Formula & Functional & Remark & Result \\
\hline
P4/nmm BiOBr(001) on P42/mnm MgF2(110) & r2SCAN+rVV10 with HSE06 band edges & this method missed its lab check & barrier height for electrons going from MgF₂ to BiOBr -3.61 eV \\
Pbam Bi₂Al₄O₉(100)/I4/mmm Bi₂O₂Se(103) & r2SCAN+rVV10 with HSE06 band edges & this method missed its lab check & barrier height for electrons going from Bi₂O₂Se to Bi₂Al₄O₉ 1.95 eV \\